We ran r²SCAN on the point defect Re(Nb) in BaNb₂O₆ (space group Pbam) (1/8 substitution) and found that its total spin moment per cell is 2 μB.

We ran PBEsol on the (110) surface plane of MgAgBi (space group F-43m) (11.7-Å-thick slab) and found that its DOS within ~0.2 eV of E_F is 0.231 states/eV per atom.

When Ca₂AlBiO₆ (space group P2₁/c) is calculated with r2SCAN+D3(BJ)-ATM, the effective mass of electrons is 0.69 m0.

We ran vdW-DF-C09 on RbLi₂InCl₆ (space group R-3) and found that its calculated direct band gap is 3.981 eV.

We ran r²SCAN on the point defect Cu(Rh) in MgZrRh (space group Pnma) (1/8 substitution) and found that its energy of substitution is 1.48 eV.

We ran PBEsol on Sr₃Rh₇Cu₂ (space group C2/m) and found that its DOS within ~0.4 eV of E_F is 1.145 states/eV per atom.

When Ti2NbWCo2 (space group I4/mmm) is calculated with optB88-vdW (remark: doubtful: it includes the strain energy of another functional's geometry), the mixing energy relative to Ti₃WCo₂ and Nb₃WCo₂ in the P4/mmm structure is -18.37 meV/atom.

When chalcopyrite CuAlS2 (space group I-42d) is calculated with HSE06, the calculated largest E_g near the Fermi energy is 3.172 eV and the calculated ε(lowest unoccupied) − ε(highest occupied) is 3.172 eV. Experimentally, CuAlS2 (I-42d) has a band gap of 3.46 eV (chalcopyrite).

When the point defect O(C) in tetragonal YC₂ (1/16 substitution) is calculated with PBEsol, the DOS within ~0.4 eV of E_F is 0.260 states/eV per atom.

When the point defect Co(Ti)⁰ (12-fold site) in Ti₂NbCo₃ (space group Imma) (24-atom cell, chemical potentials of the pure elements) is calculated with HSE06 (remark: doubtful: it includes the strain energy of another functional's geometry), the energy of formation is -5.69 eV.

We ran PBEsol on the point defect V(Ti)⁰ in Zr₃TiN₄ (space group Cmmm) (32-atom supercell) and found that its DOS within ~0.4 eV of E_F is 0.311 states/eV per atom.

When the point defect Mn(Rh) in RhTaO₄ (space group P2/c) (1/4 substitution) is calculated with HSE06, the calculated largest E_g near the Fermi energy is 1.705 eV, the calculated ε(lowest unoccupied) − ε(highest occupied) is 1.705 eV, the total spin moment per cell is 4 μB and the max. atomic spin moment m_s is 3.790 μB.

We ran HSE06 on the (11-20) surface plane of Ti₂TaNbC₃ (space group R3m) (4.6-Å-thick slab) (remark: doubtful: it includes the strain energy of another functional's geometry) and found that its specific surface energy is 3.43 J m-2.

We ran HSE03 on a free-standing 2D crystal of TiMo₄S₈Se₂ (space group Cm) (2 layers thick) and found that its DOS within ~0.2 eV of E_F is 0.244 states/eV per atom.

When Ca₂MnSe₃ (space group Cmcm) is calculated with r2SCAN0, the calculated largest E_g near the Fermi energy is 3.605 eV, the calculated ε(lowest unoccupied) − ε(highest occupied) is 3.605 eV and the max. atomic spin moment m_s is 4.451 μB.

When Ag₅In₃ (space group P3m1) is calculated with PBEsol, the DOS within ~0.4 eV of E_F is 0.326 states/eV per atom.

We ran HSE06 on the point defect Li(Ge) in rutile GeO₂ (1/8 substitution) and found that its energy of substitution is 7.42 eV.

We ran PBEsol0 on the point defect V(F)⁰ (site 1 of 2) in NbS₂F₂ (space group P-1) (30-atom supercell) and found that its calculated ε(lowest unoccupied) − ε(highest occupied) is 2.203 eV, its total spin moment per cell is 1 μB and its max. atomic spin moment m_s is 0.596 μB.

When the point defect Sb(Bi)⁰ in Sr₃Pd₆Bi₂Sb (space group P-3m1) (36-atom supercell) is calculated with HSE12s, the DOS within ~0.4 eV of E_F is 0.272 states/eV per atom.

We ran PBE0-1/3 on BaThP2O8 (space group C2/c) and found that its calculated largest E_g near the Fermi energy is 9.228 eV and its calculated ε(lowest unoccupied) − ε(highest occupied) is 9.228 eV.

When a neutral Sr vacancy in Sr3La3ScSe8 (space group R-3m) (30-atom cell, from the pure elements) is calculated with r²SCAN, the energy of formation is 2.32 eV.

We ran LDA on the point defect Se(S) (next to 4 Bi) in CsCuBi₂S₄ (space group P2₁/m) (1/16 substitution) (remark: doubtful: it includes the strain energy of another functional's geometry) and found that its energy of substitution is 0.57 eV.

When the (110) surface plane of Ca₃MgIn₄ (space group P4/mmm) (13.1-Å-thick slab) is calculated with LDA (remark: doubtful: the cell's symmetry or starting geometry may have kept it from a lower structure), the DOS within ~0.2 eV of E_F is 0.446 states/eV per atom.

When neutral copper on the boron site (site 2 of 4) in CuLi₆B₄O₁₀ (space group P1, no. 1) (42-site supercell) is calculated with DSH (remark: doubtful), the calculated largest E_g near the Fermi energy is 4.396 eV.